At the harmonic transition-state theory on optB88-vdW//rev-vdW-DF2 level, the fragmentation of surface-bound IrCl(CO)2 into surface-bound IrCl(CO) and CO on the (111) face of iridium initially covered by 3.9 CO/nm² (1.03 nm² cell) (remark: the same calculation in rev-vdW-DF2 missed its lab check on clean surfaces' barriers; the barrier may be too high, as the path starts above the reactants' lowest state) shows a log10 of the forward rate coefficient in s⁻¹ at 200 °C of 7.8, a log10 of the forward rate coefficient in s⁻¹ at 300 °C of 8.7, a log10 of the forward rate coefficient in s⁻¹ at 400 °C of 9.3 and a log10 of the reverse rate coefficient in s⁻¹ per surface site at 300 °C, for unit coverages of the reacting species of 7.8.
According to r2SCAN+rVV10, aniline adsorbed on SiO2 (amorphous, 4.1 surface F per nm²) (1.45 nm² cell) (remark: one patch of a glass that a learned potential made; the slab has a lower form) has a closest H···F contact, H of the molecule to F of the surface of 2.26 Å and a sum of the Bader net atomic charges over the adsorbed molecule of 0.04 e.
At the BEEF-vdW on rescaled rev-vdW-DF2 geometries level, C in place of one N atom 2.4 Å below the N-terminated ε-TaN(10-11) surface (remark: the same calculation in rev-vdW-DF2 missed its lab check on pure metals) shows a substitution energy (C taken from gaseous CH4 minus 2 H2, N returned to gaseous NH3 minus 3/2 H2) of 1.59 eV.
At the rev-vdW-DF2 on r2SCAN+rVV10 geometries level, Hf adatom on a free-standing 1T-SnS2 monolayer with a nearest-neighbour S divacancy across the layer, one vacancy in the top and one in the bottom face (remark: not checked against measurements; a trap on the path costs more to leave) shows an energy barrier for passing through the monolayer from the landing site of 1.40 eV.
According to LDA, zinc blende AlN doped with 4.17% In on the cation sites (stress-free, one quasi-random Al46In2N48 cell) (remark: not checked against measurements) has an a lattice parameter of 4.366 Å.
At the r2SCAN level, an O atom (bonded to 2 In and 1 Zn; to 3 In and 1 Zn without the defect; 2.92 Å from the defect) at interstitial H (charge -1; as a hydroxyl; nearest metals In at 2.6 Å, Zn at 2.7 Å, In at 2.7 Å, Ga at 3.0 Å and Ga at 3.1 Å) in underdense amorphous InGaZnO4 of density 4.75 g/cm³ (remark: not checked against measurements; a learned potential made the glass; metals trap two of the electrons, and in HSE06 such forms are almost never as stable as charge +1; without the cell's charged background, about 0.2 eV higher per unit of positive charge; with the core hole its sign may differ) shows an initial-state ΔBE(O 1s) vs. the O mean in the defect-free film of -0.96 eV and an initial-state chemical shift of the O 1s XPS binding energy from the same atom's defect-free value of -1.01 eV.
At the PBE0-D3(BJ)//ωB97X-D3(BJ) level, the gas-phase dissociative electron attachment e⁻ + TiI4 → TiI3 + I⁻ (remark: not checked against measurements) shows a minimum energy thermochemically required for the reaction at 0 K of -0.53 eV.
According to r2SCAN+rVV10, the reaction In(NMe2)3* → In vacancy + In(NMe2)3(g) at a top In atom (originally bonded to 6 F) on InF3(01-12) facet (1.17 nm² cell) (remark: not checked against measurements; a state may be metastable) has a ΔE_des of the etch product of 4.79 eV.